{"formula": "LiCuO", "sg": "I4/mmm", "case": "point defect H_i, in the growth limit that most favours this defect", "xc": "r²SCAN with HSE06 band edges", "defect formation energy E^f for a mid-gap Fermi level [eV]": 1.81}
{"formula": "V3O7", "sg": "C2/c", "case": "(001) surface, top layer O, then O and V2O2", "xc": "r²SCAN+U", "average surface stress (fxx + fyy)/2 (positive in tension) [N/m]": 2.1}
{"formula": "Ga2Te5", "sg": "Cmc21", "case": "As on Te's site, site 4a at 0 0.24 0.27", "xc": "HSE06", "remark": "further charges may be stable", "transition level ε(+1/−1) measured from the VBM [eV]": 0.15, "transition level ε(+1/−1) measured down from the CBM [eV]": 1.09}
{"formula": "alpha-Bi2O3", "sg": "P21/c", "case": "O migration by the vacancy mechanism, charge: -2, path: the easiest that leads in all three directions", "xc": "r²SCAN on a learned potential's paths", "Em (3D) [eV]": 1.04}
{"formula": "Sr7Hf(BO3)6", "sg": "R-3", "case": "Gd on Sr's site, site 3a at 0 0 0", "xc": "r²SCAN with HSE06 band edges", "remark": "4f levels left out", "transition level ε(+1/0) measured from the VBM [eV]": 4.96, "donor ionization energy (+1/0) [eV]": 1.17}
{"formula": "Ba2Al2S5", "sg": "C2/c", "case": "(110) surface, top layer S, then Ba, from the bulk band edges", "xc": "r²SCAN+rVV10", "IP [eV]": 5.59}
{"formula": "BaSr2AlO4F", "sg": "I4/mcm", "case": "N on O's site, in the growth that favours it most", "xc": "r²SCAN with HSE06 band edges", "defect formation energy E^f for a mid-gap Fermi level [eV]": 1.15}
{"formula": "TlNdTe2", "sg": "R-3m", "case": "(10-110) surface, top layer Te, then TlNd, from the bulk band edges", "xc": "r²SCAN+rVV10", "remark": "4f levels left out", "EA [eV]": 3.57}
{"formula": "α-GeTe", "sg": "R3m", "case": "Rh on Ge's site, in the growth that favours it most", "xc": "r²SCAN+rVV10 with HSE06 band edges", "remark": "further charges may be stable", "defect formation energy E^f for a mid-gap Fermi level [eV]": 1.50}
{"formula": "ZrO2", "sg": "Pca21", "case": "point defect Ag_Zr", "xc": "r²SCAN with HSE06 band edges", "unpaired electron count at charge +1": 0.00, "unpaired electron count at charge 0": 1, "unpaired electron count at charge -1": 0.00, "unpaired electron count at charge -2": 1, "unpaired electron count at charge -3": 0.00}
{"formula": "Ga2GeTe", "sg": "I-42d", "case": "(101) surface, top layer half a plane of Ga, then Te", "xc": "r²SCAN+rVV10", "surface LUMO depth below the bulk conduction band minimum [eV]": 0.16, "average surface stress (fxx + fyy)/2 (positive in tension) [N/m]": 1.9}
{"formula": "Cu3In2GaSe6", "sg": "C2", "case": "point defect H_i", "xc": "r²SCAN with HSE06 band edges", "remark": "further charges may be stable", "transition level ε(+1/−1) measured from the VBM [eV]": 0.91, "transition level ε(+1/−1) measured down from the CBM [eV]": 0.04}